compound	symmetry	functional	remark	result
RbBe2CrF8	R-3, no. 148	r2SCAN+U	-	electron density of states mass 36 m_e; effective density of conduction states at 300 K 5.5e+21 per cm³; distance to the next conduction band of its spin 0.00 eV; distance to the conduction bottom of the other spin 0.83 eV; hole density of states mass 24 m_e; effective density of valence states at 300 K 2.9e+21 per cm³
Y3InSe2	Immm, no. 71	r2SCAN+rVV10	metallic, and in good metals electrons carry most of the heat	bulk over shear modulus 1.68; longitudinal sound speed 4.67 km/s; transverse sound speed 2.69 km/s; mean sound speed 2.99 km/s; Debye temperature 302 K; minimum lattice thermal conductivity 0.64 W/(m K)